At the r2SCAN ΔSCF level, an O atom (neighbours Ga at 1.85 Å (which has 4 O), In at 2.12 Å (5 O), In at 2.15 Å (5 O); 3.63 Å from the defect) at an O vacancy holding two H (charge 0; as two H on metals; the missing O was bonded to 3 In and 1 Ga; nearest metals Ga at 1.7 Å, In at 2.1 Å, In at 2.3 Å, In at 2.6 Å and Zn at 3.4 Å) in am-InGaZnO4 (remark: not checked against measurements; a learned potential made the glass) shows an O 1s core-level binding energy shift relative to the O average in the defect-free film of -0.13 eV.